DFT results

compound & space group & system & method & remark & result \\
\hline
(101̄0) CaCu₂Al surface & R3̄m, rhombohedral & 12.1 Å film & DFT (r2SCAN) & - & calculated band gap 0.00 eV \\
(100) Pd₃Bi surface & Pmma, orthorhombic & 16.4 Å film & hybrid DFT (HSE06) & - & calculated band gap 0.00 eV \\
Nb₂Cr₃Al & R3̄m, rhombohedral & Cd-for-Al substitution, 1 in 4 & HSEsol & - & density of states within about 0.4 eV of the Fermi level 0.452 states/eV per atom \\
Mg₂La₃C & P2/m, monoclinic & - & SevenNet-0 (machine-learned potential) & - & volume 28.4 Å³ per atom \\
Cs4ZnAs2 & R-3m & - & hybrid DFT (HSE06) & - & calculated band gap 1.24 eV \\
Hf₆ZnSn₂ & - & (101̄0)-cut slab, about 13 Å thick (on the ordered crystal's own axes) & hybrid DFT (HSE06) & doubtful: the average over energy may be far from the value at the Fermi level itself, and can even change the other way & density of states within about 0.2 eV of the Fermi level 0.681 states/eV per atom \\
CrGeO₄ & I4₁md, tetragonal & - & DFT-PBEsol & - & transverse speed of sound in a polycrystal 4.819 km/s; elastic Debye temperature 758.1 K \\
(110) NbIr₈ surface & I4/mmm, tetragonal & 5.8 Å film & TASK & - & density of states within about 0.2 eV of the Fermi level 1.073 states/eV per atom \\
(001) CoAgCu surface & C2/m, monoclinic & 13.5 Å film & HSEsol & doubtful: it includes the strain energy of another functional's geometry & surface energy 0.98 J/m² \\
Ca₂RhPt₃ & R3̄m, rhombohedral & Au-for-Pt substitution, 1 in 12 & DFT (r2SCAN) & - & density of states within about 0.4 eV of the Fermi level 0.514 states/eV per atom \\
CsKCdPb & Ama2, orthorhombic & - & r2SCAN+rVV10 & - & calculated widest gap near the Fermi level 0.419 eV; calculated gap between filled and empty levels 0.419 eV \\
Y3CuAl3Ge2 & P-62m & - & DFT-PBEsol & - & lattice constant a 6.953 Å; lattice constant c 4.117 Å; density 5.360 g/cm³; mean distance to the nearest neighbour 2.705 Å; shortest distance between two atoms 2.615 Å \\